Calculated properties

Compound  Space group  observed  Method  Result
CsNbS4  No. 15  -  r2SCAN+rVV10  CBM effective mass 1.10 m_e
CoFe2Sn  No. 216  -  r2SCAN meta-GGA  magnetisation μ_0M 1.39 T; Fermi-level spin polarization -62 %
Sr3Zn2In2  C2/m  -  r2SCAN meta-GGA  width of the energy range where the principal components of Re ε differ in sign 0.00 eV; average imaginary part of the interband relative permittivity (800–2500 nm) 30
Sc2SbTe  P4/mmm  -  r2SCAN+rVV10  real relative permittivity (n² − k²) at 633 nm 5.6; imaginary dielectric function ε_2(633 nm) 9.0
Rb2Se2O7  C2/c  -  HSE06 hybrid DFT  theoretical minimum direct energy gap 5.42 eV; theoretical energy gap including spin-orbit interaction 5.37 eV
Mn3S4  No. 2  -  r2SCAN meta-GGA  ΔH_f -0.95 eV atom⁻¹
H4MgNiSr  No. 198  -  r2SCAN meta-GGA  dE_g/dP 4.5 meV/GPa; theoretical ∂E_g/∂(ln V) -0.23 eV; theoretical direct-gap volume deformation potential a_V -1.00 eV; bulk modulus B 52.2 GPa
hcp Pr  -  Pr (hexagonal, P63/mmc): bulk modulus = 28.8 GPa  r2SCAN meta-GGA  B_0 22 GPa
C22H14Br2F4N6O2Zn  No. 5  -  r2SCAN+rVV10  electric field gradient (EFG) V_zz at zinc nuclei -2.41 ×10²¹ V/m²; asymmetry parameter of the electric field gradient at Zn 0.41; absolute value of the nuclear quadrupole coupling constant of zinc 7.12 MHz; highest nuclear quadrupole resonance frequency of zinc 2.07 MHz; electric field gradient (EFG) V_zz at oxygen nuclei -15.4 ×10²¹ V/m²; asymmetry parameter of the electric field gradient at O 0.10
InRu4Ti3  No. 166  -  r2SCAN meta-GGA  shear modulus μ 96.7 GPa; Young modulus 253 GPa; Poisson ratio 0.31; crystal density 9.24 g/cc; bulk modulus B 217 GPa; A^U 0.08
ordered Ti3In0.5Al0.5  No. 187  -  r2SCAN meta-GGA  maximum ρλ over the transport axes 46.8 ×10⁻¹⁶ Ω m²; spin polarization of the current 5 %
LiO12Pu4  No. 12  -  r2SCAN meta-GGA  N(E_F) including spin-orbit coupling 0.16 per eV per atom